{"compound": "ordered CdS₀.₂₅Se₀.₅Te₀.₂₅", "space_group": "Pm", "system": "under biaxial strain of +1% in the (001) plane", "method": "r2SCAN meta-GGA", "volume [Å³ per atom]": 30}
{"compound": "BiGa", "space_group": "Fm-3m", "method": "DFT (PBE)", "remark": "without LO-TO splitting", "highest phonon wavenumber at q = 0 (without LO–TO splitting) [cm^-1]": 105}
{"compound": "14H-silicon carbide", "space_group": "P3m1", "method": "PBE+D3(BJ)", "calculated E_gap [eV]": 1.8, "experiment": "SiC (α (mainly 6H), P63mc): band gap = 2.86 eV (298 K)"}
{"compound": "Ti7NiSi8", "space_group": "Pm", "system": "+2.4% biaxial strain in the (001) plane, other dimensions held", "method": "r2SCAN meta-GGA", "density of states N(E) averaged over approximately EF ± 0.4 eV [states/eV per atom]": 0.592, "strain energy [meV/atom]": 16.39, "mean in-plane stress σ∥ (positive = tensile) [GPa]": 7.337}
{"compound": "lithium oxybromide (Li₃OBr)", "space_group": "Pm3̄m", "system": "cell parameters taken from Li₃OCl", "method": "DFT (PBEsol)", "lowest optical-branch frequency at the BZ center (negative for an imaginary mode) [cm^-1]": 188.9}
{"compound": "chalcopyrite-type zinc tin phosphide", "method": "mBJ", "calculated E_gap [eV]": 1.6, "experiment": "band gap = 1.66 eV"}
{"compound": "Cu₄PtCo₂", "space_group": "R3m", "system": "under biaxial strain of -3.6% in the (0001) plane", "method": "MACE-MPA-0 (machine-learned potential)", "strain energy [meV/atom]": 40.04, "mean in-plane stress σ∥ (positive = tensile) [GPa]": -15.61}
{"compound": "TiSi2N4", "space_group": "Pm", "system": "at 10 GPa", "method": "GFN1-xTB (tight binding)", "remark": "doubtful: it relaxed to a cell whose proportions differ from the given one's by over 8%", "calculated smallest direct gap [eV]": 0.431}
{"compound": "NiCoO₄", "system": "isolated sheet, uniaxially strained by +2% along a shortest lattice vector", "method": "DFT (PBE)", "E_vac − EF [eV]": 7.7}
{"compound": "Bi₂Mg₂Ca", "space_group": "P3̄m1", "system": "-1.5% axial strain in the [0001] direction", "method": "r2SCAN meta-GGA", "effective mass of electrons [mₑ]": 0.30}
{"compound": "Bi₂Te₂Se", "system": "isolated sheet, ε_biax = +1% in plane", "method": "LDA+SOC", "calculated E_gap [eV]": 0.3}
{"compound": "tin monosulfide (SnS)", "space_group": "Pnma", "system": "-1% axial strain in the [001] direction", "method": "SevenNet-l3i5 (machine-learned potential)", "strain energy [meV/atom]": 0.118, "uniaxial stress (+ tensile, − compressive) [GPa]": -0.150}